{"formula": "Pb4Sn2P2O13", "sg": "Imm2", "xc": "PBE", "direction-averaged hole mass mh (harmonic mean) [mₑ]": 0.913}
{"formula": "NaLaZr2O6", "sg": "Amm2", "xc": "MACE-MPA-0 (machine-learned potential)", "remark": "without LO-TO splitting", "highest phonon wavenumber at q = 0 (without LO–TO splitting) [cm-1]": 775}